[r2SCAN+rVV10] cluster of 3 Ti atoms on Ru(0001), minimum-energy configuration found, non-reacted with the surface (remark: this method missed its lab check): Eb = [n E_adatom/slab − E_cluster/slab − (n − 1) E_slab]/n = -0.05 eV, single-atom removal energy, referenced to an isolated adatom on the surface = -0.02 eV, formation energy per metal atom (reference: bulk metal) = -0.95 eV, Eb = (E_slab + n E_atom − E_cluster/slab)/n = 5.83 eV
[HSE06 on r2SCAN geometries] a-InGaO (In:Ga = 1:2), Ga atom (neighbours O at 1.83, 1.89 and 1.95 Å; nearest metal Ga at 2.91 Å; 1.92 Å from the defect) with the most spin in its sphere at an O vacancy holding one H (charge 0; as H on metal; the missing O was bonded to 2 Ga; nearest metals Ga at 1.6 Å, Ga at 1.9 Å, Ga at 2.6 Å, In at 3.2 Å and Ga at 3.5 Å) (remark: not checked against measurements; a learned potential made the glass; it may ionize in a larger cell; this method's Ga and In couplings were 30 to 70% too small in two measured radicals; the isotropic part lacks core polarization; this form is never the stable one in HSE06): Ga-69 isotropic HFCC = 3829 MHz, ⁶⁹Ga principal hyperfine coupling (smallest in magnitude) = 3744 MHz, gallium-69 principal hyperfine parameter A of intermediate magnitude = 3745 MHz, largest-magnitude principal component of the gallium-69 hyperfine interaction = 3998 MHz
[RPBE] V_Al on the La-terminated C15 Al2La(100) surface, unreconstructed surface, lowest-energy termination (remark: not checked against measurements; its lowest form is La vacancy plus La on Al's site; uses lower magnetic states in which it wasn't relaxed; this ideal face wouldn't be stable in equilibrium): effective formation energy at 300 °C relative to the stoichiometric bulk crystal = 0.17 eV
[PBEsol ΔSCF on r2SCAN+rVV10 geometries] clean NiSi(010) surface (indexed in Pnma with b as the shortest axis), surface Si atom (bonded to 4 Ni and Si, and to O of the adsorbate; level with the adsorbate-free surface's top heavy atom) beside intact adsorbed WOCl4, surface coverage 0.89 nm⁻² (remark: its lab check passed, but had no case like this; the thin slab distorts; the surface is metastable, as it has a lower form; at best metastable, as a reacted form is lower): binding energy of the Si 2p3/2 photoemission line (zero at the Fermi level, calibrated using one measured line) = 100.03 eV, Si 2p3/2 relative binding energy (substrate line set to zero) = 0.26 eV
[RPBE] Zr3Al (Pm-3m) (remark: not checked against measurements): ρ₀ × λ, isotropic constant electron mean free path = 14.9 ×10⁻¹⁶ Ω m²
[r2SCAN+rVV10] polar orthorhombic (space group No. 29) HfO2 co-substituted with Al (3.12% of cation sites) and Gd (3.12% of cation sites) plus compensating O-site vacancies (1.56% of O sites), zero stress, single Hf30AlGdO63 SQS cell, homogeneous polarization switching with polar and spacer layers interchanged (remark: another path to the same state is lower; 4f levels left out): volume per cation at the transition state = 35.33 Å^3, theoretical energy band gap (at the transition state) = 4.28 eV
[r2SCAN+rVV10 on rev-vdW-DF2 geometries] adsorbate-free monoclinic HfO2(-111) surface, ordered monolayer of the thiol C6H6S (R-SH → RS* + H*, R = phenyl, H* on a surface anion) (remark: this kind of calculation missed its lab check; at one density or more, protons moved, so the layer isn't quite the equation's product): molecular surface concentration (2.29 or 4.58, whichever has the lower energy per molecule) = 2.29 molecules/nm²
[RPBE on r2SCAN+rVV10 geometries] shorted PbZr0.5Ti0.5O3 FeCAP (P4mm phase, (001) orientation) with SrO-terminated SrIrO3(001) on both sides, 17 cation planes thick, ending in (Zr,Ti)O2, ordered alloy, cubic perovskite SrIrO3 strained to fit the film, abrupt single-domain model (remark: not checked against measurements; sensitive to spin; a band edge is near the Fermi level in r2SCAN+rVV10, so carriers may spill into the film): normal component of the electric field within the film (negative if directed against the polarisation) = -5.9 MV/cm
[r2SCAN+rVV10] polar orthorhombic (Pca21) HfO2 with Sc on 3.12% of the cation sites and Nb on 3.12% of the cation sites, stress-free, one quasi-random Hf30ScNbO64 cell: effective coordination number (ECN) of Sc = 6.7, average bond length of Sc = 2.159 Å, effective coordination number (ECN) of Hf = 6.8, average bond length of Hf = 2.130 Å, effective coordination number (ECN) of Nb = 6.5, average bond length of Nb = 2.044 Å
[HSE06 on r2SCAN geometries] low-density amorphous InGaZnO4 (5.53 g/cm³), O atom (bonded to 2 In and 1 Zn at 1.92 to 2.08 Å), defect-free quenched configuration #4 (remark: such values missed their lab check; a learned potential made the glass): oxygen-17 quadrupolar coupling C_Q = -4.89 MHz
[HSE06 at r2SCAN's lattice] beta-N4Si3 (#176), interstitial carbon atom, charge +3, Cs symmetry, local vibrational mode: the 2nd highest of 3: wave number within the harmonic approximation = 1266 cm^-1
[r2SCAN meta-GGA] Li and Hf co-doped wurtzite GaN (8.33% and 16.7% of cation sites, respectively), cell and ions relaxed to zero stress, single Ga36Hf8Li4N48 SQS cell (remark: not checked against measurements): unit-cell dimension a = 3.264 Å, c = 5.196 Å